According to PBEsol ΔSCF on r²SCAN+rVV10 geometries, a C atom (in C3H9AlNO; bonded to 3 H and C; one of 2 alike) of the adsorbed product of the step O-AlMe(OiPr)* + NH3 → O-Al(NH2)(OiPr)* + CH4 (earlier: AlMe2(OiPr) monomer binds at O-H and loses Me as CH4) on α-cristobalite SiO₂ (101) with silanol number αOH = 4.9 nm⁻² (single silanols) (0.61 nm⁻² coverage) (remark: its lab check passed, but had no case like this; the product may have lower forms) has a binding energy Eb of the carbon 1s level with respect to the vacuum level of the surface without adsorbates (calibrated to one measured line) of 290.04 eV.